Computed values

When Hf₄MgC₂As (P6̄m2) (uniaxial strain ∥ [0001]: +0.8%) is calculated with r2SCAN meta-GGA, the mean atomic volume is 17.1 Å^3/atom. We ran HSE06 hybrid DFT on Mo₃VS₈ (Pmm2) and found that its D(E) averaged from about 0.4 eV below to about 0.4 eV above EF is 0.182 states/eV per atom. We ran HSE12 on L21 AuAgZn₂ and found that its D(E) averaged from about 0.2 eV below to about 0.2 eV above EF is 0.199 states/eV per atom, its mean Fermi speed is 16.99 10⁵ m/s, its isotropic shear modulus μ (Hill approximation) is 30.84 GPa, its Young's modulus E in the Hill approximation is 84.84 GPa, its elastic stiffness coefficient c11 is 126.1 GPa and its elastic stiffness coefficient c12 is 107.1 GPa. We ran DFT (PBEsol) on CuHfF₆ (R3̄) and found that its magnetic moment is 0.12 μB/atom.